Calculated properties

We ran DFT (LDA) on polar orthorhombic (Pca21) HfO2 with Lu on 6.25% of the cation sites and compensating vacancies on 1.56% of the O sites (stress-free, one quasi-random Hf30Lu2O63 cell, uniform polarization reversal through the tetragonal structure) (remark: the same calculation in r2SCAN+rVV10 missed its lab check; the tetragonal structure is distorted; real films switch at far lower fields) and found that its intrinsic coercive field from the maximum slope of the switching path, forward is 17.3 MV/cm and its Ec,int from the path's maximum slope, backward direction is 13.9 MV/cm.

When polar orthorhombic (Pca21) HfO2 with Y on 6.25% of the cation sites, compensating vacancies on 1.56% of the O sites and uncompensated vacancies on 1.56% of the O sites (stress-free, one quasi-random Hf30Y2O62 cell, uniform polarization reversal with oxygen crossing the cation planes, through Pbcm) is calculated with DFT (LDA) (remark: the same calculation in r2SCAN+rVV10 missed its lab check; real films switch at far lower fields), the intrinsic coercive field from the maximum slope of the switching path, forward is 19.1 MV/cm and the Ec,int from the path's maximum slope, backward direction is 17.5 MV/cm.

We ran DFT-r2SCAN on V,N-codoped polar orthorhombic HfO2 (Pca2₁) with V on 6.25% of cation sites and N on 3.12% of anion sites (stress-free, one quasi-random Hf30V2O62N2 cell, uniform polarization reversal with oxygen crossing the cation planes, through Pbcm) (remark: the same calculation in r2SCAN+rVV10 missed its lab check; real films switch at far lower fields) and found that its intrinsic coercive field from the maximum slope of the switching path, forward is 17.4 MV/cm and its Ec,int from the path's maximum slope, backward direction is 17.3 MV/cm.

We ran DFT-PBEsol on ZrO2 (Pca2₁) doped with Sn at 3.12% of the cation sublattice (stress-free, one quasi-random Zr31SnO64 cell, uniform polarization reversal with oxygen crossing the cation planes, through Pbcm) (remark: the same calculation in r2SCAN+rVV10 missed its lab check; real films switch at far lower fields) and found that its intrinsic coercive field from the maximum slope of the switching path, forward is 14.2 MV/cm and its Ec,int from the path's maximum slope, backward direction is 14.2 MV/cm.